DFT results

CH3OH adsorbed on Ru(0001) precovered with 2.9 PF3 per nm², 1.02 nm² cell by rev-vdW-DF2 => minimum bond length from adsorbed-species oxygen to surface ruthenium 2.24 Å, d(C–H) in the adsorbate 1.10 Å, d(C–O) in the adsorbate 1.45 Å, d(O–H) in the adsorbate 0.98 Å